We ran HSE06 with spin–orbit coupling on conduction electrons in triclinic BOS (P1) and found that its S at carrier concentration 1e+18 cm⁻³ and T = 900 K is -757 uV/K, its S at carrier concentration 1e+19 cm⁻³ and T = 900 K is -558 uV/K, its S at carrier concentration 1e+20 cm⁻³ and T = 900 K is -360 uV/K and its S at carrier concentration 1e+21 cm⁻³ and T = 900 K is -155 uV/K.
When conduction electrons in tetragonal AlB2Ir5Mg2 (P4/mbm) is calculated with r²SCAN with spin–orbit coupling (remark: The undoped crystal's own electrons and holes change the coefficient by 10 μV/K or more up to 10²¹ per cm³ at 300 K, up to 10²¹ at 600 K and up to 10²¹ at 900 K, and the second set's often at heavier doping and lower temperature too. Those values, of which some even have their sign reversed, hang on the overlap, and on giving electrons and holes the same relaxation time. r2SCAN can close a real gap), the S at carrier concentration 1e+18 cm⁻³ and T = 900 K is 12 uV/K, the S at carrier concentration 1e+19 cm⁻³ and T = 900 K is 12 uV/K, the S at carrier concentration 1e+20 cm⁻³ and T = 900 K is 12 uV/K and the S at carrier concentration 1e+21 cm⁻³ and T = 900 K is 13 uV/K.
When conduction electrons in orthorhombic CdPSbSn (I2_12_12_1) is calculated with r²SCAN with spin–orbit coupling (remark: The undoped crystal's own electrons and holes change the coefficient by 10 μV/K or more up to 10¹⁸ per cm³ at 600 K and up to 10¹⁹ at 900 K, and the second set's often at heavier doping and lower temperature too. Those values hang on the gap, and on giving electrons and holes the same relaxation time. r2SCAN usually makes a gap too narrow. HSE06 gives these bands a gap of 0.28 eV), the S at carrier concentration 1e+18 cm⁻³ and T = 900 K is -82 uV/K, the S at carrier concentration 1e+19 cm⁻³ and T = 900 K is -138 uV/K and the S at carrier concentration 1e+20 cm⁻³ and T = 900 K is -131 uV/K.
When p-type conduction in orthorhombic DyLiO2 (Pnma) is calculated with HSE06, the S at carrier concentration 1e+18 cm⁻³ and T = 900 K is 891 uV/K, the S at carrier concentration 1e+19 cm⁻³ and T = 900 K is 693 uV/K, the S at carrier concentration 1e+20 cm⁻³ and T = 900 K is 495 uV/K and the S at carrier concentration 1e+21 cm⁻³ and T = 900 K is 297 uV/K.
We ran HSE06 with spin–orbit coupling on electrons in AlWO4 (C2/m) and found that its S at carrier concentration 1e+18 cm⁻³ and T = 900 K is -814 uV/K, its S at carrier concentration 1e+19 cm⁻³ and T = 900 K is -616 uV/K, its S at carrier concentration 1e+20 cm⁻³ and T = 900 K is -417 uV/K and its S at carrier concentration 1e+21 cm⁻³ and T = 900 K is -218 uV/K.
When p-type conduction in hexagonal CdGaNd (P-62m) is calculated with r²SCAN with spin–orbit coupling (remark: The undoped crystal's own electrons and holes change the coefficient by 10 μV/K or more up to 10²⁰ per cm³ at 300 K, up to 10²¹ at 600 K and up to 10²¹ at 900 K, and the second set's often at heavier doping and lower temperature too. Those values, of which some even have their sign reversed, hang on the overlap, and on giving electrons and holes the same relaxation time. r2SCAN can close a real gap. In the DFT code and without spin-orbit coupling, HSE06 gives these bands no gap), the S at carrier concentration 1e+18 cm⁻³ and T = 900 K is -24 uV/K, the S at carrier concentration 1e+19 cm⁻³ and T = 900 K is -23 uV/K, the S at carrier concentration 1e+20 cm⁻³ and T = 900 K is -18 uV/K and the S at carrier concentration 1e+21 cm⁻³ and T = 900 K is 41 uV/K.
When p-type conduction in rhombohedral Cu3NbS3Se (R3m) is calculated with HSE06 with spin–orbit coupling, the S at carrier concentration 1e+18 cm⁻³ and T = 900 K is 722 uV/K, the S at carrier concentration 1e+19 cm⁻³ and T = 900 K is 524 uV/K, the S at carrier concentration 1e+20 cm⁻³ and T = 900 K is 330 uV/K and the S at carrier concentration 1e+21 cm⁻³ and T = 900 K is 154 uV/K.
We ran HSE06 with spin–orbit coupling on conduction electrons in monoclinic F7SnTa (P2_1/m) and found that its S at carrier concentration 1e+18 cm⁻³ and T = 900 K is -803 uV/K, its S at carrier concentration 1e+19 cm⁻³ and T = 900 K is -605 uV/K, its S at carrier concentration 1e+20 cm⁻³ and T = 900 K is -407 uV/K and its S at carrier concentration 1e+21 cm⁻³ and T = 900 K is -212 uV/K.
When conduction electrons in trigonal ordered CdTe0.5Se0.5 (P3m1) is calculated with HSE06 with spin–orbit coupling, the S at carrier concentration 1e+18 cm⁻³ and T = 900 K is -359 uV/K, the S at carrier concentration 1e+19 cm⁻³ and T = 900 K is -182 uV/K and the S at carrier concentration 1e+20 cm⁻³ and T = 900 K is -64 uV/K.
When electrons in Ag2BeGeSe4 (I-4) is calculated with r²SCAN with spin–orbit coupling, the S at carrier concentration 1e+18 cm⁻³ and T = 900 K is -468 uV/K, the S at carrier concentration 1e+19 cm⁻³ and T = 900 K is -286 uV/K, the S at carrier concentration 1e+20 cm⁻³ and T = 900 K is -164 uV/K and the S at carrier concentration 1e+21 cm⁻³ and T = 900 K is -72 uV/K.
We ran HSE06 with spin–orbit coupling on electrons in CaGaAlSe4 (P4/nbm) and found that its S at carrier concentration 1e+18 cm⁻³ and T = 900 K is -654 uV/K, its S at carrier concentration 1e+19 cm⁻³ and T = 900 K is -457 uV/K, its S at carrier concentration 1e+20 cm⁻³ and T = 900 K is -269 uV/K and its S at carrier concentration 1e+21 cm⁻³ and T = 900 K is -117 uV/K.
When conduction electrons in calcium ferrite-type strontium scandate is calculated with HSE06 with spin–orbit coupling, the S at carrier concentration 1e+18 cm⁻³ and T = 900 K is -624 uV/K, the S at carrier concentration 1e+19 cm⁻³ and T = 900 K is -426 uV/K, the S at carrier concentration 1e+20 cm⁻³ and T = 900 K is -234 uV/K and the S at carrier concentration 1e+21 cm⁻³ and T = 900 K is -80 uV/K.
We ran HSE06 with spin–orbit coupling on holes in Ta3N5 (Cmcm) and found that its S at carrier concentration 1e+18 cm⁻³ and T = 900 K is 679 uV/K, its S at carrier concentration 1e+19 cm⁻³ and T = 900 K is 481 uV/K, its S at carrier concentration 1e+20 cm⁻³ and T = 900 K is 285 uV/K and its S at carrier concentration 1e+21 cm⁻³ and T = 900 K is 107 uV/K.
We ran r²SCAN with spin–orbit coupling on holes in AgAuIn2O4 (P-6m2) (remark: The undoped crystal's own electrons and holes change the coefficient by 10 μV/K or more up to 10²⁰ per cm³ at 300 K, up to 10²¹ at 600 K and up to 10²¹ at 900 K, and the second set's often at heavier doping and lower temperature too. Those values hang on the overlap, and on giving electrons and holes the same relaxation time. r2SCAN can close a real gap. HSE06 gives these bands a gap of 0.59 eV) and found that its S at carrier concentration 1e+18 cm⁻³ and T = 900 K is 24 uV/K, its S at carrier concentration 1e+19 cm⁻³ and T = 900 K is 26 uV/K, its S at carrier concentration 1e+20 cm⁻³ and T = 900 K is 53 uV/K and its S at carrier concentration 1e+21 cm⁻³ and T = 900 K is 125 uV/K.
We ran r²SCAN with spin–orbit coupling on p-type conduction in monoclinic FNaO4PY (C2/m) (remark: The holes are so heavy that they may hop rather than move in bands, which the calculation assumes) and found that its S at carrier concentration 1e+18 cm⁻³ and T = 900 K is 895 uV/K, its S at carrier concentration 1e+19 cm⁻³ and T = 900 K is 697 uV/K, its S at carrier concentration 1e+20 cm⁻³ and T = 900 K is 498 uV/K and its S at carrier concentration 1e+21 cm⁻³ and T = 900 K is 301 uV/K.
We ran HSE06 with spin–orbit coupling on p-type conduction in rhombohedral CCl2Lu2 (R-3m) and found that its S at carrier concentration 1e+18 cm⁻³ and T = 900 K is 848 uV/K, its S at carrier concentration 1e+19 cm⁻³ and T = 900 K is 651 uV/K, its S at carrier concentration 1e+20 cm⁻³ and T = 900 K is 453 uV/K and its S at carrier concentration 1e+21 cm⁻³ and T = 900 K is 254 uV/K.